Computed values

We ran hybrid DFT (HSE06) on an In vacancy near the interface of pseudomorphic In0.5Ga0.5As on InP(001) (0.8 Å into the InP from interface 1, at a site bonded to 2 As + 2 P) (remark: one site in one model; one charge is only metastable; the defect moves or rebonds away from this site; not converged with the cell's size; this method missed its lab check; includes rebonding) and found that its Franck–Condon (vertical) charge transition level, +2 → +1, above the In0.5Ga0.5As valence band edge is 0.31 eV, its reorganization energy in the final charge state, q = +2 → +1 is 0.66 eV and its mass-weighted distortion ΔQ (+2/+1) is 30.1 amu^½ Å.